Q: What does HSE06 (VASP, unrelaxed, k points: 2, spin orbit: False) give for sample 3 of the contact of amorphous Mo0.33Si0.67 on silicon with Si replaced by Sn at plane 4, site 1 (4 Si neighbours)?
A: The E_seg (bulk → site) is 0.28 eV and the ΔSBH for electrons is -0.014 eV.

Q: What does r2SCAN (our DFT code, on a learned potential's structure, mesh ang: 32) give for a Σ3(111) GB in Mo with N segregated to the large-volume substitutional site in a 2-fold supercell?
A: The segregation energy normalized by the number of defects is -1.38 eV and the grain boundary formation energy is 1.44 J/m^2.

Q: What does the mean of r2SCAN and BEEF-vdW give for O on Os–Ru–Os(0001) under -1.3% strain?
A: The O adsorption energy at 1/4 ML coverage is -2.51 eV, the E_ads(O) from 1/4 to 1/2 ML is -2.08 eV, the oxygen adsorption energy for the coverage step from 1/2 to 1 ML is -1.37 eV, the change in work function at a coverage of 1/4 monolayer is 0.02 eV, the vertical vibrational frequency of oxygen at a coverage of 1/4 monolayer is 518 cm⁻¹ and the layer inversion energy for the two outermost layers under adsorbed oxygen is -0.11 eV/atom.

Task: estimate the the mean of r2SCAN and BEEF-vdW result for oxygen adsorbed on Ni(111) strained by +10.5%.
Answer: O adsorption energy at 1/4 ML coverage -2.79 eV, vertical vibrational frequency of oxygen at a coverage of 1/4 monolayer 360 cm⁻¹ and layer inversion energy for the two outermost layers under adsorbed oxygen 0.00 eV/atom

Task: estimate the HSE06+SOC result for substitutional Ga on Si site 1 (1 Ge and 3 Si neighbors) in layer 2 of the a-Ti0.33(Si,Ge)0.67/Si0.5Ge0.5 interface (sample 4).
Answer: E_seg (bulk → site) -0.97 eV and ΔSBH for electrons 0.254 eV

Task: estimate the r2SCAN result for the P dopant occupying Si site 24 in the amorphous Ti0.50Si0.50 contact film on Si (wide sample 7, neighboring atoms: 6 Ti and 3 Si).
Answer: volume change on adding the dopant 1.04 Å³, remaining energy difference once the dopant is removed 0.0022 eV and absolute residual volume change after dopant removal 0.32 Å³

Q: What does r2SCAN (VASP, relaxed, arrangements: 3) give for B hopping along Si⁰-Si²⁺-O at a thick rough Si(001)/SiO2 interface, model C (entry 34: Si-Si 2.36 Å, Si-O-Si 138°)?
A: The reaction energy of the hop is -1.38 eV.

Q: What does r2SCAN give for the S-doped Mo Σ11(113) GB (interstitial site 1)?
A: The segregation energy normalized by the number of defects is -2.97 eV, the grain boundary formation energy is 0.6 J/m^2, the GB expansion eGB is 0.631 Å and the RA product is 1.132 fΩ m².

Q: What does r2SCAN (VASP, relaxed, force limit: 0.025, mesh: 3) give for phosphorus diffusion via Si⁰–Si²⁺–O at the -3.1% strained Si(111)/SiO2 interface (model A, entry 60, d(Si–Si) = 2.39 Å, ∠Si–O–Si = 147°)?
A: The formation energy with the atom's chemical potential taken in crystalline Si is 1.01 eV.

Task: estimate the the mean of r2SCAN and BEEF-vdW result for O* on the Rh monolayer of Rh/Au/Ag(111).
Answer: O adsorption energy at 1/4 ML coverage -2.92 eV, E_ads(O) from 1/4 to 1/2 ML -2.29 eV and layer inversion energy for the two outermost layers under adsorbed oxygen 0.90 eV/atom

Q: What does r2SCAN give for a-Ti0.50Si0.50/Si contact sample #13 with Si-site Se in the film (site #1, neighbors 3 × Ti, 3 × Si)?
A: The volume change on adding the dopant is -1.35 Å³, the remaining energy difference once the dopant is removed is 0.00089 eV and the absolute residual volume change after dopant removal is 0.23 Å³.

Task: estimate the r2SCAN (our DFT code, free layers: 2, k points: 12, layers: 4) result for oxygen on a monolayer of Re on Ir on Re(0001) at -1% strain.
Answer: O adsorption energy at 1/4 ML coverage -3.71 eV and vertical vibrational frequency of oxygen at a coverage of 1/4 monolayer 536 cm⁻¹

Task: estimate the HSE06 (our DFT code, on a learned potential's structure, coarse mesh) result for the S-doped Ru (10-12) GB (interstitial site 2).
Answer: segregation energy normalized by the number of defects -1.70 eV

Task: estimate the r2SCAN result for a Σ17(530) grain boundary in Mo with O in hole 1 and O in hole 3.
Answer: GB expansion eGB 0.585 Å and RA product 1.321 fΩ m²

Task: estimate the kinetic Monte Carlo on the mean of r2SCAN and BEEF-vdW result for chemisorbed O on 1 ML Pd/Ru(0001) after dosing 1 L of O2 at 700 K.
Answer: O* coverage 0.00 ML

Q: What does r2SCAN (our DFT code, four layers) give for oxygen chemisorbed on a one-atom-thick iridium overlayer on the (111) face of rhodium?
A: The O adsorption energy at 1/4 ML coverage is -1.74 eV.

Task: estimate the r2SCAN (our DFT code, on a learned potential's structure, cutoff ev: 600, lead ang: 30, mesh ang: 40, transmission mesh ang: 150) result for a Σ11(113) rhodium boundary with its compressed lattice site occupied by Si solute.
Answer: RA product 0.735 fΩ m²

Q: What does r2SCAN (VASP, on a learned potential's structure, cutoff ev: 450, mesh ang: 32, semicore: True) give for a Σ5(310) grain boundary in W with O in hole 1?
A: The segregation energy normalized by the number of defects is -3.42 eV.

Task: estimate the r2SCAN (our DFT code, on a learned potential's structure, mesh ang: 32) result for a Σ11(113) grain boundary in Cu with a vacancy at the tight site in a 2-fold supercell.
Answer: segregation energy normalized by the number of defects -0.0220 eV and grain boundary formation energy 1.226 J/m^2

Q: What does r2SCAN (VASP, on a learned potential's structure, cutoff ev: 450, mesh ang: 32, semicore: True) give for a 2-fold supercell of the rhodium Σ = 19 (331) grain boundary with sulfur occupying interstice 1?
A: The segregation energy normalized by the number of defects is -2.13 eV.

Task: estimate the a tunnelling model on HSE06+SOC result for a-Ti0.50Si0.50/Si contact sample #3 with Si-site Sb in the film (site #4, neighbors 7 × Ti, 3 × Si).
Answer: log10(contact resistivity in ohm-cm²) -9.31

Task: estimate the LDA (VASP, on a learned potential's structure, mesh ang: 32) result for the N-doped Ir Σ11(113) GB (interstitial site 3).
Answer: segregation energy normalized by the number of defects -1.32 eV

Task: estimate the r2SCAN (VASP, free layers: 2, k points: 12, layers: 4) result for oxygen adsorbed on Co(0001) strained by -3%.
Answer: O adsorption energy at 1/4 ML coverage -2.61 eV, E_ads(O) from 1/4 to 1/2 ML -1.55 eV and oxygen adsorption energy for the coverage step from 1/2 to 1 ML -0.58 eV

Q: What does r2SCAN give for a (10-15) grain boundary in Ru with C in hole 1 and C in hole 3?
A: The segregation energy normalized by the number of defects is -1.34 eV and the GB expansion eGB is 0.443 Å.

Task: estimate the the mean of r2SCAN and BEEF-vdW result for O2 on a one-atom-thick Pt overlayer on Ir(111) with 3/8 ML of O adatoms at sites away from the pair.
Answer: activation energy for O2 dissociation 0.83 eV and ΔE for dissociative adsorption of O2 0.54 eV

Q: What does HSE06 (VASP, on relaxed structures) give for O diffusion through the O-Si⁴⁺-O unit at site 32 in a-SiO2 model B (∠Si-O-Si = 129° and 137°)?
A: The reaction energy of the hop is 0.150 eV.

Task: estimate the BEEF-vdW (VASP, free layers: 2, k points: 12, layers: 4) result for O2 on Ti(0001) with 3/4 ML O*.
Answer: activation energy for O2 dissociation 0.00 eV, ΔE for dissociative adsorption of O2 -9.17 eV and work function of the surface before the arrival of O2 5.04 eV

Q: What does the mean of r2SCAN and BEEF-vdW give for oxygen on Pt(111), after 1 L of O2 at 450 K (remark: a saddle wasn't confirmed)?
A: The differential O adsorption energy at the final coverage is -1.08 eV and the mean Ead of atomic oxygen is -1.08 eV.

Task: estimate the r2SCAN (VASP, unrelaxed, k points: 2) result for sample 2 of the contact of amorphous Ti0.50Ge0.50 on germanium with Ge replaced by P at plane 3, site 1 (4 Ge neighbours).
Answer: E_seg (bulk → site) -0.43 eV and ΔSBH for electrons -0.505 eV

Q: What does PET-MAD (a learned potential) give for a Σ13(510) grain boundary in Mo with C for its tight atom?
A: The segregation energy normalized by the number of defects is -1.13 eV, the grain boundary formation energy is 0.97 J/m^2 and the GB expansion eGB is 0.407 Å.

Task: estimate the MP2 (Psi4) result for the insertion of SiH(OH) into H3Si-SH.
Answer: ΔE of reaction -194.56 kJ mol⁻¹

Task: estimate the the mean of r2SCAN and BEEF-vdW result for O adsorbed on monolayer Mo on W(110) under +1% strain.
Answer: O adsorption energy at 1/4 ML coverage -4.33 eV, E_ads(O) from 1/4 to 1/2 ML -4.05 eV, oxygen adsorption energy for the coverage step from 1/2 to 1 ML -3.49 eV, change in work function at a coverage of 1/4 monolayer 0.10 eV, vertical vibrational frequency of oxygen at a coverage of 1/4 monolayer 473 cm⁻¹ and layer inversion energy for the two outermost layers under adsorbed oxygen 0.13 eV/atom